Calculated properties

Formula; Symmetry; System; Theory; Remark; Result
A-type lanthanum oxide; -; fluorine–germanium defect pair (F_O–Ge_La), charge +1, spin 1/2, on the O site with 6 La at a mean 2.73 Å, about Cs symmetry, nucleus: Ge with 4 O at 1.88 to 1.93 Å, part of the defect and with the most spin; DD-PBE0 on HSE06 geometries; "this charge is never the stable one; the isotropic part lacks core polarization"; "a_iso(⁷³Ge) -689 MHz; ⁷³Ge anisotropic hf coupling A_aniso (A∥ = A_iso + 2A_aniso) -12.3 MHz"
a-Ga2O3; -; "Ga atom (neighbours O at 1.85, 1.87, 1.90 and 1.95 Å; nearest metal Ga at 2.85 Å; 2.15 Å from the defect) at an O vacancy (charge +2; the missing O was bonded to 3 Ga; nearest metals Ga at 2.1 Å, Ga at 2.1 Å, Ga at 2.2 Å, Ga at 3.1 Å and Ga at 3.1 Å)"; r²SCAN; "such values missed their lab check; a learned potential made the glass"; "⁷¹Ga quadrupolar coupling constant C_Q 24.8 MHz; EFG tensor asymmetry 0.25"
HfO2:La (Pca2₁, La on 12.5% of cation sites, 3.12% of O sites vacant for charge balance), dopants filling adjacent (010) cation planes in turn; -; Hf28La4O62 supercell, cell shape and volume relaxed to zero stress; r2SCAN+rVV10; -; "average Bader charge per La atom 2.13 e; average Bader charge per Hf atom 2.72 e; average Bader charge per O atom -1.36 e"
free-standing wurtzite (P6_3mc) GaN(0001) slab with 6 cation layers; -; (2×2) cell, NH2⁻(ads) on the (+) face, H⁺(ads) on the (−) face, 1 of each per 35 Å²; r2SCAN+rVV10; "not checked against measurements; without spin, though a triplet is lower in r2SCAN+rVV10; it may have no barrier to the lower form; only metastable"; "normalised mid-film polar displacement δ/δ_bulk along the bulk displacement direction 92 %; mid-film cation–anion polar displacement (in-plane magnitude) 0.000 angstrom; polar displacement Δz (cation minus anion) in the central layers of the slab, toward the positive surface 0.586 angstrom"
monoclinic HfO2; P21/c; Y on Hf's site next to interstitial H, in its lowest form at each charge; HSE; "the pair may not be bound; not checked against measurements"; "E(0/2−) - E_VBM 4.30 eV; pressure derivative of the (0/-2) level position above the valence-band maximum 9 meV/GPa; ∂(E_CBM − ε(0/-2))/∂P -8 meV/GPa"
As2Se3 (amorphous); -; reaction Se-Se + HF → Se-F + H-Se of one molecule with one Se-Se bond, one selected 2.35 Å bond with a low TS, the attacked Se bonded to 1 Se and 1 As, the leaving Se bonded to 1 Se and 1 As at 92° to the bond; PBE0-D3(BJ) on r2SCAN+rVV10 geometries; "a learned potential made the glass; the attacked bond doesn't fully break"; calculated E_g(Γ) of the product cell 2.58 eV
clean Co(0001) single-crystal surface; -; ordered monolayer of the phosphonic acid C6H6F9O3P (R-PO(OH)2 → RPO3H* + ½ H2, R = 1H,1H,2H,2H-perfluorohexyl); r2SCAN+rVV10 on rev-vdW-DF2 geometries; "not checked against measurements; a small difference, which magnifies errors"; "differential reaction energy per molecule from 2.72 to 3.17 molecules/nm² (negative = favorable) -2.9 eV; differential reaction energy per molecule from 3.17 to 3.81 molecules/nm² (negative = favorable) -3.5 eV"
ordered Hf0.5Zr0.5O2; No. 7; aluminum–tungsten defect pair (Al_Zr–W_Hf), polar orthorhombic phase, Hf and Zr in alternate (001) planes, charge +2, spin 1/2, about C1 symmetry, nucleus: Zr with 7 O at 2.06 to 2.30 Å, 3.64 Å from the atom with the most spin; PBEsol on HSE06 geometries; the isotropic part lacks core polarization; ⁹¹Zr anisotropic hyperfine coupling constant b (A∥ = a + 2b) -0.30 MHz